First-principles data

hafnium(IV) oxide in P4$_2$/nmc, #137, (100)-oriented surface, 3.5 Å slab / SevenNet-0 (machine-learned potential) / surface energy 0.89 J/m²
SnGe2SeTe2 in Cm, (010) surface, 6.3 Å film / PW91 (remark: doubtful: it includes the strain energy of another functional's geometry) / surface energy 0.30 J/m²
Mg$_2$ZnO$_3$ in I4/mmm, #139, (001)-oriented surface, 19.0 Å slab / GGA-PBEsol / surface energy 0.96 J/m²
L10 NiFe in P4/mmm, #123, (101)-oriented surface, 10.1 Å slab / GGA-PBE (remark: doubtful: it includes the strain energy of another functional's geometry) / surface energy 2.42 J/m²
cubic lanthanum(III) hydride, (110)-oriented surface, 5.8 Å slab / GGA-PBEsol / surface energy 0.97 J/m²
NiSeS in P21/c, (001) surface, 5.7 Å film / optB88-vdW (remark: doubtful: it includes the strain energy of another functional's geometry) / surface energy 0.35 J/m²
BAl2P2As in Imm2, (100) surface, 7.3 Å film / r2SCAN meta-GGA / surface energy 0.97 J/m²
In$_2$PAs in R3m, #160, (11$\bar{2}$0)-oriented surface, 6.4 Å slab / PET-OMat-S+D3(BJ) (machine-learned potential) / surface energy 0.74 J/m²